DFT results

Zn5GaAl2 (space group No. 71) | r²SCAN | quadrupole coupling size (Al): 2.63 MHz | highest NQR line (Al): 0.720 MHz
SrPdGeO5 (space group No. 15) | r²SCAN | electrons per atom (filled shells, Pd 4d): 7.8 | band centre from the valence band top (filled shells, Pd 4d): -4.36 eV | electrons per atom (filled shells, Ge 4s): 0.5 | band centre from the valence band top (filled shells, Ge 4s): -8.50 eV | electrons per atom (filled shells, Ge 4p): 1.0 | band centre from the valence band top (filled shells, Ge 4p): -5.32 eV
Y5CuSe4 (space group No. 12) | r²SCAN | width of hyperbolic range: 0.00 eV | mean interband ε2 from 800 to 2500 nm: 28
BaPu(BO3)2 (space group R-3) | r2SCAN+U | calculated band gap: 1.73 eV
Mg2Ag7Sn2Sb (space group No. 65) | r²SCAN | electrons per atom (filled shells, Sb 5s): 1.8 | band centre from the Fermi level (filled shells, Sb 5s): -9.46 eV | electrons per atom (filled shells, Sb 5p): 3.9 | band centre from the Fermi level (filled shells, Sb 5p): -3.44 eV
NH4AgMoSe4 (space group No. 1) | r2SCAN+rVV10 | volume: 18.0 Å³ per atom
LaW8O24 (space group I4/mmm) | r2SCAN+U | electrons per atom (filled shells, La 5d): 1.1 | band centre from the Fermi level (filled shells, La 5d): -5.37 eV | electrons per atom (filled shells, La 4f): 0.2 | band centre from the Fermi level (filled shells, La 4f): -4.05 eV | electrons per atom (filled shells, W 5d): 3.1 | band centre from the Fermi level (filled shells, W 5d): -6.30 eV
Ba3Fe2NbO9 (space group No. 164) | r2SCAN+U | magnetic moment: 0.60 μB per atom
Y2ScMg (space group No. 123) | r²SCAN | site moments (Y): 0.13 μB | site moments (Sc): 0.48 μB | site moments (Mg): -0.03 μB
K2BiSbS4 (space group No. 10) | r2SCAN+rVV10 | formation energy: -0.88 eV per atom
BaSb2F12 (barium hexafluoroantimonate) (space group No. 2) | r2SCAN+rVV10 | quadrupole coupling size (Sb): 38.4 MHz | highest NQR line (Sb): 10.4 MHz
K3NaCu2F9 (space group No. 164) | r²SCAN | mean Bader charge (K): 0.90 e | mean Bader charge (Na): 0.90 e | mean Bader charge (Cu): 1.59 e | mean Bader charge (F): -0.75 e